Simulation summary

formula & symmetry & system & method & remark & E$_{int}$ of the pair (< 0 for attraction) [eV] \\
\hline
Li$_{2}$H$_{2}$Zn$_{2}$C$_{2}$SeO$_{7}$ & Cm & pair in the far arrangement & r2SCAN+D4 & - & -0.281 \\
C27 Ca2 Ta25 & R$\bar{3}$m & pair in the far arrangement & HSE06 hybrid DFT & doubtful: it includes the strain energy of another functional's geometry & -0.031 \\
Bi2 Fe4 O8 S1 & Pm & pair in the far arrangement & HSE06 hybrid DFT & not the ground state; doubtful: it includes the strain energy of another functional's geometry & -0.229 \\
As5 In7 Sb1 Sn1 & P1 & pair in the far arrangement & DFT (PBEsol) & - & -0.037 \\
As9 In8 Lu1 & R3m & pair in the far arrangement & rev-vdW-DF2 & doubtful: it includes the strain energy of another functional's geometry & -0.002 \\
Al1 Ge8 Sn5 Te14 & Cm & middle dopant–dopant configuration & DFT (PBEsol) & doubtful & -0.176 \\
Au1 Cu5 Ga6 Mn6 & P$\bar{6}$2m & pair in the far arrangement & r2SCAN meta-GGA & doubtful & 0.023 \\
Ag9 Au2 Pt16 & C2/m & pair in the far arrangement & PET-OMat-S (machine-learned potential) & - & -0.018 \\
Al2 Ga9 In13 Se24 & P31m & two dopants in close proximity & SG4 & doubtful: it includes the strain energy of another functional's geometry & 0.178 \\
Ni2B2ClF9 & P1 & close pair & vdW-DF-cx & not the ground state; doubtful: it includes the strain energy of another functional's geometry & 0.655 \\
Au6 Cd1 Mg9 & P$\bar{6}$ & two dopants in close proximity & OFR2 & doubtful: it includes the strain energy of another functional's geometry & 0.073 \\
Au1 Ir13 Rh2 & Pmma & middle dopant–dopant configuration & HSEsol & doubtful: it includes the strain energy of another functional's geometry & 0.036 \\
Cu4Zn2Si2TeSe7 & P1 & far pair & r2SCAN meta-GGA & - & -0.037 \\
Ta5CdSe12 & Cm & middle pair & OFR2 & doubtful: it includes the strain energy of another functional's geometry & -0.244 \\
Sc8Se7N & I4/mmm & far pair & r2SCAN meta-GGA & doubtful: the cell's symmetry or starting geometry may have kept it from a lower structure & 0.643 \\
Hg2 S7 Se1 Zn6 & P1 & middle dopant–dopant configuration & TM & doubtful: it includes the strain energy of another functional's geometry & 0.077 \\
Y3Ag3Al7Ge & P-1 & middle pair & PET-MAD-S 1.6 (machine-learned potential) & - & 0.024 \\
Zr15C10N2O3 & Cm & close pair & HSE06 hybrid DFT & doubtful: it includes the strain energy of another functional's geometry & 0.081 \\
Be13AsTe12 & P1 & far pair & HSE06+D3(BJ) & doubtful: it includes the strain energy of another functional's geometry & -0.072 \\
Cr7 Ge1 & P4/mmm & middle dopant–dopant configuration & MS-PBEl & doubtful: the reference from which the result counts may be unsound & 2.481 \\
N7 P1 Ti5 Zr3 & C2 & pair in the far arrangement & PET-OMAD-S (machine-learned potential) & - & -0.263 \\
Ca2 Cl1 Ge2 Hf2 O9 & P1 & pair in the far arrangement & DFT (PBEsol) & doubtful: the cells may differ in a second way, such as a distortion that only some of them made, so their differences needn't come from the stated change & -1.960 \\
Ga5 Nb1 Se9 & P1 & two dopants in close proximity & r2SCAN+D3(BJ) & doubtful: it includes the strain energy of another functional's geometry & -0.723 \\
Br13 Cs6 Li9 S2 & P1 & pair in the far arrangement & HSE06 hybrid DFT & doubtful: the cells may differ in a second way, such as a distortion that only some of them made, so their differences needn't come from the stated change & 0.055 \\